Q: What does HSE06 give for the Vac$_{Ga}$-In$_{Ga}$ associate in wurtzite GaN (P6$_{3}$mc, #186) (charge 0, spin 3/2, about Cs symmetry, nucleus: In with 4 N at 2.06 to 2.15 Å, part of the defect, 3.22 Å from the atom with the most spin) (remark: the isotropic part lacks core polarization)?
A: The principal ¹¹⁵In hyperfine value (smallest in size) is -23.6 MHz, the principal ¹¹⁵In hyperfine value (middle in size) is -25.6 MHz and the principal ¹¹⁵In hyperfine value (largest in size) is -26.2 MHz.

Q: What does HSE06 give for N on O's site next to Zn on In's site in bixbyite In2O3 (Ia-3) (charge +1, spin 1/2, on the In site with 6 O at a mean 2.19 Å, about C1 symmetry, nucleus: In with 5 O at 2.12 to 2.24 Å and 1 N at 2.29 Å, 2.29 Å from the atom with the most spin) (remark: the isotropic part lacks core polarization)?
A: The principal ¹¹⁵In hyperfine value (smallest in size) is -99.1 MHz, the principal ¹¹⁵In hyperfine value (middle in size) is -107 MHz and the principal ¹¹⁵In hyperfine value (largest in size) is -110 MHz.